DFT results

At the harmonic transition-state theory on RPBE//rev-vdW-DF2 level, the reaction MoO₂Br₂* + Al* → MoO₂Br* + AlBr* on Mo(110) precovered with 14.3 Al per nm² (cell cross-section 1.12 nm^2) (remark: an adsorbed state may be short-lived; it may split as it lands; may be too fast, as any rise to the separated fragments isn't counted) shows a log10 of the forward rate constant in s⁻¹ (200 °C, per site at unit coverages) of 8.3, a log10 of the forward rate constant in s⁻¹ (300 °C, per site at unit coverages) of 9.1 and a log10 of the forward rate constant in s⁻¹ (400 °C, per site at unit coverages) of 9.6.
According to harmonic transition-state theory on RPBE//rev-vdW-DF2, the surface reaction H₂O* + F* ⟶ HF* + OH* on the Ir(100) slab (remark: a lower minimum lies just before the saddle) has a log10 of the forward rate constant in s⁻¹ (200 °C, per site at unit coverages) of 12.3, a log10 of the forward rate constant in s⁻¹ (300 °C, per site at unit coverages) of 12.0 and a log10 of the forward rate constant in s⁻¹ (400 °C, per site at unit coverages) of 11.8.
At the harmonic transition-state theory on r²SCAN+rVV10//rev-vdW-DF2 level, the reaction (CH3)3CNH2* → CH3C(CH2)(CH3)NH2* + H* on Ru(0001) precovered with 1.9 chd per nm² (1.59 nm² cell, chd: 1,3-cyclohexadiene) (remark: the same calculation in rev-vdW-DF2 missed its lab check on clean surfaces' barriers; may be too fast, as any rise to the separated fragments isn't counted) shows a log10 of the forward rate constant in s⁻¹ (200 °C) of 6.5, a log10 of the forward rate constant in s⁻¹ (300 °C) of 7.5 and a log10 of the forward rate constant in s⁻¹ (400 °C) of 8.3.
According to harmonic transition-state theory on RPBE//rev-vdW-DF2, the reaction CHNH* → CH* + NH* on Al/Ru-terminated RuAl(110) has a log10 of the forward rate constant in s⁻¹ (200 °C) of 4.4, a log10 of the forward rate constant in s⁻¹ (300 °C) of 5.9, a log10 of the forward rate constant in s⁻¹ (400 °C) of 7.0 and a log10 of the backward rate constant in s⁻¹ (300 °C, per site at unit coverages) of 1.0.
At the harmonic transition-state theory on r²SCAN+rVV10//rev-vdW-DF2 level, I atom transfer from adsorbed SiCl₃I to the Si-terminated Mo₅Si₃(110) surface, leaving SiCl₃* (remark: the same calculation in rev-vdW-DF2 missed its lab check on barriers) shows a log10 of the forward rate constant in s⁻¹ (200 °C) of 9.1, a log10 of the forward rate constant in s⁻¹ (300 °C) of 9.7, a log10 of the forward rate constant in s⁻¹ (400 °C) of 10.2, a log10 of the backward rate constant in s⁻¹ (300 °C, per site at unit coverages) of -6.2 and a log10 of the reaction probability per collision from the gas (300 °C) of -1.6.
At the harmonic transition-state theory on rev-vdW-DF2 level, the elementary step *SiF₂I → *SiF₂ + *I on tetragonal-phase MoSi₂(110) with mixed Mo/Si termination (remark: this method missed its lab check on barriers; no saddle, and the path may rise further) shows a log10 of the forward rate constant in s⁻¹ (200 °C) of 11.8, a log10 of the forward rate constant in s⁻¹ (300 °C) of 12.2, a log10 of the forward rate constant in s⁻¹ (400 °C) of 12.2 and a log10 of the backward rate constant in s⁻¹ (300 °C, per site at unit coverages) of 13.1.
At the harmonic transition-state theory on optB88-vdW//rev-vdW-DF2 level, the reaction CH3* → CH2* + H* on Si-terminated NbSi2(10-12) precovered with 7.8 CH3 per nm² (cell cross-section 1.53 nm^2) (remark: the same calculation in rev-vdW-DF2 missed its lab check on clean surfaces' barriers; the surface itself rearranges; the layer rearranges into a higher form than its reference, and a lower one may exist; may include a further rebuilding of the surface) shows a log10 of the forward rate constant in s⁻¹ (200 °C) of 6.7, a log10 of the forward rate constant in s⁻¹ (300 °C) of 7.8 and a log10 of the forward rate constant in s⁻¹ (400 °C) of 8.5.
According to harmonic transition-state theory on RPBE//rev-vdW-DF2, the reaction CH* → C* + H* on Al-terminated D023-ZrAl3(110) (remark: the surface itself rearranges) has a log10 of the forward rate constant in s⁻¹ (200 °C) of -4.4, a log10 of the forward rate constant in s⁻¹ (300 °C) of -1.4, a log10 of the forward rate constant in s⁻¹ (400 °C) of 0.8 and a log10 of the backward rate constant in s⁻¹ (300 °C, per site at unit coverages) of 4.7.
According to harmonic transition-state theory on optB88-vdW//rev-vdW-DF2, CoH(PF₃)₃* dissociation to Co(PF₃)₃* + H* at the (0001) surface of cobalt (remark: the same calculation in rev-vdW-DF2 missed its lab check on barriers) has a log10 of the forward rate constant in s⁻¹ (200 °C) of 10.2, a log10 of the forward rate constant in s⁻¹ (300 °C) of 10.6 and a log10 of the forward rate constant in s⁻¹ (400 °C) of 10.8.
According to harmonic transition-state theory on r²SCAN+rVV10//rev-vdW-DF2, BH₂OCH(CH₂N(CH₃)₂)(CH₃)* → BHOCH(CH₂N(CH₃)₂)(CH₃)* + H* on the Ni(111) surface (remark: the same calculation in rev-vdW-DF2 missed its lab check on barriers; a lower, chelated state may have been missed) has a log10 of the forward rate constant in s⁻¹ (200 °C) of 13.0, a log10 of the forward rate constant in s⁻¹ (300 °C) of 13.1 and a log10 of the forward rate constant in s⁻¹ (400 °C) of 13.1.
At the harmonic transition-state theory on RPBE//rev-vdW-DF2 level, the reaction Si3H8* → SiH3SiH2SiH2* + H* on Si-terminated MnP-type RhSi(011) (axes b < a < c) precovered with 4.4 PF3 per nm² (cell cross-section 1.58 nm^2) (remark: it may split as it lands; the saddle has no imaginary mode on a rigid slab; the reactant is unbound in this method, so this means little) shows a log10 of the forward rate constant in s⁻¹ (200 °C) of 2.8, a log10 of the forward rate constant in s⁻¹ (300 °C) of 4.1 and a log10 of the forward rate constant in s⁻¹ (400 °C) of 5.1.
At the harmonic transition-state theory on r²SCAN+rVV10//rev-vdW-DF2 level, the reaction HfHCp(NH)Cl* → HfH(NH)Cl* + (Cp)* on Hf/N-terminated HfN(100) (remark: the same calculation in rev-vdW-DF2 missed its lab check on barriers; a much lower path may exist) shows a log10 of the forward rate constant in s⁻¹ (200 °C) of -4.7, a log10 of the forward rate constant in s⁻¹ (300 °C) of -1.5, a log10 of the forward rate constant in s⁻¹ (400 °C) of 0.7 and a log10 of the backward rate constant in s⁻¹ (300 °C, per site at unit coverages) of 1.0.
At the harmonic transition-state theory on r²SCAN+rVV10//rev-vdW-DF2 level, the reaction SiH2OC(CH3)(CHC(CH3)(O))* → SiHOC(CH3)(CHC(CH3)(O))* + H* on Rh(100) (remark: the same calculation in rev-vdW-DF2 missed its lab check on barriers) shows a log10 of the forward rate constant in s⁻¹ (200 °C) of 11.2, a log10 of the forward rate constant in s⁻¹ (300 °C) of 11.6, a log10 of the forward rate constant in s⁻¹ (400 °C) of 11.8 and a log10 of the backward rate constant in s⁻¹ (300 °C, per site at unit coverages) of 0.7.
At the harmonic transition-state theory on r²SCAN+rVV10//rev-vdW-DF2 level, the reaction Ni(tmeda)Cl2* → Ni(CH3N(CH2)CH2CH2N(CH3)CH3)Cl2* + H* on Al/Ni-terminated NiAl(110) precovered with 11.0 H per nm² (1.64 nm² cell, tmeda: tetramethylethylenediamine) (remark: the same calculation in rev-vdW-DF2 missed its lab check on clean surfaces' barriers; may be too fast, as any rise to the separated fragments isn't counted; may be bound too weakly, as this method favours another spin) shows a log10 of the forward rate constant in s⁻¹ (200 °C) of -4.5, a log10 of the forward rate constant in s⁻¹ (300 °C) of -1.6 and a log10 of the forward rate constant in s⁻¹ (400 °C) of 0.4.
At the harmonic transition-state theory on optB88-vdW//rev-vdW-DF2 level, Cl elimination from adsorbed SiH₃Cl to adsorbed SiH₃ on Si-terminated TaSi₂(101̄2) already carrying 9.2 Cl/nm² (cell cross-section 1.53 nm^2) (remark: the same calculation in rev-vdW-DF2 missed its lab check on clean surfaces' barriers; the surface itself rearranges; the layer rearranges into a lower form than its reference; the layer has a lower arrangement that the search missed; the barrier may be too high, as the path starts above the reactants' lowest state; counts from the reactant's rearranged layer; the top may be too high, as its layer is in a higher form than the reactant's; may include a further rebuilding of the surface; the layer is metastable) shows a log10 of the forward rate constant in s⁻¹ (200 °C) of -21.0, a log10 of the forward rate constant in s⁻¹ (300 °C) of -15.5 and a log10 of the forward rate constant in s⁻¹ (400 °C) of -11.6.
According to harmonic transition-state theory on rev-vdW-DF2, the reaction CO2* → CO* + O* on Si/Ti-terminated Ti5Si3(0001) (remark: this method missed its lab check on barriers; the program warned about an electronic state; the saddle is mainly another motion than the bond's breaking) has a log10 of the forward rate constant in s⁻¹ (200 °C) of 8.0, a log10 of the forward rate constant in s⁻¹ (300 °C) of 8.8, a log10 of the forward rate constant in s⁻¹ (400 °C) of 9.4 and a log10 of the reaction probability per collision from the gas (300 °C) of 0.0.
According to harmonic transition-state theory on rev-vdW-DF2, the reaction Cu(Me-amd)* → Cu* + Me-amd* on Al-terminated θ-CuAl2(001) precovered with 2.2 Me-amd per nm² (1.83 nm² cell, Me-amd: N,N'-dimethylacetamidinate) (remark: this method missed its lab check on clean surfaces' barriers; the surface itself rearranges; it may split as it lands; the layer has a lower arrangement that the search missed; the saddle has no imaginary mode on a rigid slab; may be too fast, as any rise to the separated fragments isn't counted) has a log10 of the forward rate constant in s⁻¹ (200 °C) of 12.1, a log10 of the forward rate constant in s⁻¹ (300 °C) of 12.2 and a log10 of the forward rate constant in s⁻¹ (400 °C) of 12.2.
According to harmonic transition-state theory on rev-vdW-DF2, the dissociation step MoP(PF₃)₄(ad) → MoP(PF₃)₃(ad) + PF₃(ad) on β-Mo₂N(001) with mixed Mo/N termination (remark: this method missed its lab check on barriers; a pose with a barely broken bond is lower; the barrier may be too low, as DFT didn't follow the whole path; an earlier saddle may be higher) has a log10 of the forward rate constant in s⁻¹ (200 °C) of 11.8, a log10 of the forward rate constant in s⁻¹ (300 °C) of 12.0 and a log10 of the forward rate constant in s⁻¹ (400 °C) of 12.2.
At the harmonic transition-state theory on optB88-vdW//rev-vdW-DF2 level, the reaction SiH₂I₂* → SiHI₂* + H* on Si-terminated CoSi₂(111) precovered with 3.4 acac per nm² (1.49 nm² cell, acac: acetylacetonate) (remark: the same calculation in rev-vdW-DF2 missed its lab check on clean surfaces' barriers; the surface itself rearranges; the layer rearranges into a lower form than its reference; the layer has a lower arrangement that the search missed; counts from the reactant's rearranged layer; the top may be too high, as its layer is in a higher form than the reactant's) shows a log10 of the forward rate constant in s⁻¹ (200 °C) of 4.1, a log10 of the forward rate constant in s⁻¹ (300 °C) of 5.6 and a log10 of the forward rate constant in s⁻¹ (400 °C) of 6.6.
According to harmonic transition-state theory on RPBE//rev-vdW-DF2, CH₃N(CH₃)NH* dissociation to CH₃N(CH₂)NH* + H* at the (111) surface of platinum (remark: the barrier may be too low, as DFT didn't follow the whole path) has a log10 of the forward rate constant in s⁻¹ (200 °C) of 9.6, a log10 of the forward rate constant in s⁻¹ (300 °C) of 10.6, a log10 of the forward rate constant in s⁻¹ (400 °C) of 11.2 and a log10 of the backward rate constant in s⁻¹ (300 °C, per site at unit coverages) of 11.0.
At the harmonic transition-state theory on rev-vdW-DF2 level, the reaction Ni(CH2CHCH2)(Cp)* → Ni(Cp)* + CH2CHCH2* on Ni-terminated δ-Ni2Si(100) (axes b < a < c) precovered with 1.9 CH2CHCH2 per nm² (cell cross-section 1.05 nm^2) (remark: this method missed its lab check on clean surfaces' barriers; the layer rearranges into a higher form than its reference, and a lower one may exist; an adsorbate's ring lies on the surface, and has nearly left its metal; no saddle was found on the path; may be too fast, as any rise to the separated fragments isn't counted) shows a log10 of the forward rate constant in s⁻¹ (200 °C) of 7.8, a log10 of the forward rate constant in s⁻¹ (300 °C) of 9.0 and a log10 of the forward rate constant in s⁻¹ (400 °C) of 9.9.
At the harmonic transition-state theory on RPBE//rev-vdW-DF2 level, the reaction Al(Me-amd)I* → AlI* + Me-amd* on Al/Cu-terminated η2-CuAl(001) (axes b < c < a) (Me-amd: N,N'-dimethylacetamidinate) (remark: the saddle has no imaginary mode on a rigid slab) shows a log10 of the forward rate constant in s⁻¹ (200 °C) of 5.9, a log10 of the forward rate constant in s⁻¹ (300 °C) of 7.3, a log10 of the forward rate constant in s⁻¹ (400 °C) of 8.3 and a log10 of the backward rate constant in s⁻¹ (300 °C, per site at unit coverages) of 6.2.
At the harmonic transition-state theory on r²SCAN+rVV10//rev-vdW-DF2 level, the reaction SiH3CH3* → SiH2CH3* + H* on Ni/Si-terminated NiSi(111) precovered with 0.6 iPr-dad per nm² (1.54 nm² cell, iPr-dad: 1,4-diisopropyl-1,4-diazabutadiene) (remark: the same calculation in rev-vdW-DF2 missed its lab check on clean surfaces' barriers; an adsorbed state may be short-lived; the saddle is mainly another motion than the bond's breaking) shows a log10 of the forward rate constant in s⁻¹ (200 °C) of 9.8, a log10 of the forward rate constant in s⁻¹ (300 °C) of 10.1 and a log10 of the forward rate constant in s⁻¹ (400 °C) of 10.3.
According to harmonic transition-state theory on r²SCAN+rVV10//rev-vdW-DF2, the reaction Ti(CH3)(Cp)* → Ti(Cp)* + CH3* on Si/Ti-terminated C54-TiSi2(131) (axes a < b < c) (remark: the same calculation in rev-vdW-DF2 missed its lab check on barriers) has a log10 of the forward rate constant in s⁻¹ (200 °C) of 1.0, a log10 of the forward rate constant in s⁻¹ (300 °C) of 3.1, a log10 of the forward rate constant in s⁻¹ (400 °C) of 4.6 and a log10 of the backward rate constant in s⁻¹ (300 °C, per site at unit coverages) of 8.1.
According to harmonic transition-state theory on rev-vdW-DF2, hydrogen transfer to the surface (SiH₂Cl₂* → SiHCl₂* + H*) on Si-terminated NiSi₂(111) with an initial Si adatom density of 15.6 nm⁻² (cell cross-section 1.15 nm^2) (remark: this method missed its lab check on clean surfaces' barriers) has a log10 of the forward rate constant in s⁻¹ (200 °C) of 5.5, a log10 of the forward rate constant in s⁻¹ (300 °C) of 6.7, a log10 of the forward rate constant in s⁻¹ (400 °C) of 7.5 and a log10 of the reaction probability per collision from the gas (300 °C) of -6.6.
According to harmonic transition-state theory on optB88-vdW//rev-vdW-DF2, the formation of Al(CH₃)₂* and H* from AlH(CH₃)₂* on the Al/Rh-terminated RhAl(110) slab at an initial coverage of 15.8 Rh* per nm² (cell cross-section 1.01 nm^2) (remark: the same calculation in rev-vdW-DF2 missed its lab check on clean surfaces' barriers; a bond is so stretched that an adsorbate may be little more than its pieces; a pose with a barely broken bond is lower; an adsorbed state may be short-lived; it may split as it lands) has a log10 of the forward rate constant in s⁻¹ (200 °C) of 11.6, a log10 of the forward rate constant in s⁻¹ (300 °C) of 11.9 and a log10 of the forward rate constant in s⁻¹ (400 °C) of 12.1.
According to harmonic transition-state theory on rev-vdW-DF2, the dissociation of adsorbed SiHF into adsorbed SiF and adsorbed H on the Si-terminated (021) surface of ZrSi₂ (c < a < b setting) (remark: this method missed its lab check on barriers; the barrier may be too low, as DFT didn't follow the whole path) has a log10 of the forward rate constant in s⁻¹ (200 °C) of 11.9, a log10 of the forward rate constant in s⁻¹ (300 °C) of 12.1, a log10 of the forward rate constant in s⁻¹ (400 °C) of 12.2 and a log10 of the backward rate constant in s⁻¹ (300 °C, per site at unit coverages) of 6.5.
According to harmonic transition-state theory on RPBE//rev-vdW-DF2, the splitting of surface-bound SiH₂I₂ into adsorbed SiHI₂ and one hydrogen adatom on the silicon-terminated (112) face of tetragonal WSi₂ precovered with 14.5 fluorine atoms per square nanometer (cell cross-section 1.24 nm^2) (remark: the surface itself rearranges; the layer rearranges into a lower form than its reference; the layer has a lower arrangement that the search missed; counts from the reactant's rearranged layer; may include a further rebuilding of the surface; only an estimate, as no saddle converged; the reactant is unbound in this method, so this means little) has a log10 of the forward rate constant in s⁻¹ (200 °C) of -10.0, a log10 of the forward rate constant in s⁻¹ (300 °C) of -5.9 and a log10 of the forward rate constant in s⁻¹ (400 °C) of -3.1.
At the harmonic transition-state theory on rev-vdW-DF2 level, the surface reaction Al(CH₃)₂Cl(ads) → Al(CH₃)₂(ads) + Cl(ads) on Al/Co-terminated CoAl(110) initially covered with CO at 6.6 per nm² (cell cross-section 0.91 nm^2) (remark: this method missed its lab check on clean surfaces' barriers; may be too fast, as any rise to the separated fragments isn't counted) shows a log10 of the forward rate constant in s⁻¹ (200 °C) of 5.8, a log10 of the forward rate constant in s⁻¹ (300 °C) of 7.0 and a log10 of the forward rate constant in s⁻¹ (400 °C) of 7.9.
At the harmonic transition-state theory on rev-vdW-DF2 level, the reaction Al(CH3)2Cl* → Al(CH3)2* + Cl* on Al-terminated γ-TiAl(110) precovered with 17.5 Al per nm² (cell cross-section 1.37 nm^2) (remark: this method missed its lab check on clean surfaces' barriers; an adsorbed state may be short-lived; may be too fast, as any rise to the separated fragments isn't counted) shows a log10 of the forward rate constant in s⁻¹ (200 °C) of 10.4, a log10 of the forward rate constant in s⁻¹ (300 °C) of 10.9 and a log10 of the forward rate constant in s⁻¹ (400 °C) of 11.4.
According to harmonic transition-state theory on rev-vdW-DF2, the reaction SiI3* → SiI2* + I* on Co/Si-terminated CoSi(100) precovered with 7.7 O per nm² (1.17 nm² cell) (remark: this method missed its lab check on clean surfaces' barriers; the surface itself rearranges; the layer rearranges into a lower form than its reference; the layer has a lower arrangement that the search missed; the saddle has no imaginary mode on a rigid slab; counts from the reactant's rearranged layer) has a log10 of the forward rate constant in s⁻¹ (200 °C) of 9.0, a log10 of the forward rate constant in s⁻¹ (300 °C) of 9.6 and a log10 of the forward rate constant in s⁻¹ (400 °C) of 10.1.
According to harmonic transition-state theory on optB88-vdW//rev-vdW-DF2, F loss from SiCl₂F* to give SiCl₂* and F* on the Si-terminated (210) facet of HfSi (axis convention b < c < a) (remark: the same calculation in rev-vdW-DF2 missed its lab check on barriers) has a log10 of the forward rate constant in s⁻¹ (200 °C) of 7.1, a log10 of the forward rate constant in s⁻¹ (300 °C) of 8.1, a log10 of the forward rate constant in s⁻¹ (400 °C) of 8.9 and a log10 of the backward rate constant in s⁻¹ (300 °C, per site at unit coverages) of 7.5.